Hf3ZrN2 [C2/m, #12], O interstitial | r²SCAN | O binding energy (one added atom): 5.43 eV | relaxation volume of one O interstitial: -1.5 Å3 | ΔM_tot of the cell on adding one O atom: 0.00 μB
Ti4TaC4 [I4/m], interstitial O | r²SCAN | O binding energy (one added atom): 5.16 eV | relaxation volume of one O interstitial: 0.4 Å3 | ΔM_tot of the cell on adding one O atom: 0.00 μB
Ta4AlC3 MAX phase, O interstitial | r²SCAN | O binding energy (one added atom): 3.83 eV | relaxation volume of one O interstitial: 2.3 Å3 | ΔM_tot of the cell on adding one O atom: 0.00 μB